First-principles data

Q: What does r2SCAN+rVV10 give for orthorhombic ZnMg3CsPAs2 (Pmm2, #25) (-1% equibiaxial strain in (010))?
A: The mean electron effective mass is 0.32 m_e.

Task: estimate the HSE06+D3 result for monoclinic CH7P7O4 (Pc, #7).
Answer: mean electron effective mass 2.52 m_e

Q: What does HSE06 hybrid DFT give for MgZnC2N4 (R-3m)?
A: The mean electron effective mass is 0.78 m_e.

Q: What does GGA-PBEsol give for monoclinic NbScLu2O7 (Cm, #8) (constrained to the Lu2AlNbO7 lattice) (remark: doubtful: two programs disagree under PBEsol)?
A: The mean electron effective mass is 2.60 m_e.

Q: What does GGA-PBEsol give for rhombohedral ordered In0.6Al0.4P (R3m, #160) (-2% equibiaxial strain in (11-20))?
A: The mean electron effective mass is 0.39 m_e.

Q: What does rVV10 give for monoclinic TaCl3Br (C2/m, #12)?
A: The mean electron effective mass is 1.99 m_e.

Task: estimate the r2SCAN meta-GGA result for tetragonal RbCl2 (I4/mmm, #139) (-1.5% equibiaxial strain in (110)).
Answer: mean electron effective mass 1.46 m_e

Task: estimate the DFT-LDA result for Ge3Sn2SiN8 (Pm).
Answer: mean electron effective mass 0.25 m_e